MnFeNi2 (space group I-4m2), (100) surface, 5.2 Å film
functional: DFT (PBEsol)
remark: not the ground state
mean distance to the nearest neighbour: 2.390 Å
distance between the film's outermost nuclei: 3.864 Å
shortest distance between two atoms: 2.361 Å